DFT results

When orthorhombic Ge2O8SiSn [Immm] is calculated with PBEsol, the effective mass of electrons is 0.26 m0.
When orthorhombic Al2As2In3P3 [Imm2] (-1% biaxial strain in the (001) plane) is calculated with HSE06, the a-axis lattice constant is 4.057 Å, the b-axis lattice constant is 4.067 Å, the lattice parameter c is 29.39 Å, the mass density is 4.390 g/cm^3, the mean nearest-neighbour (NN) spacing is 2.483 Å and the shortest P–X distance (X in the first shell) is 2.400 Å.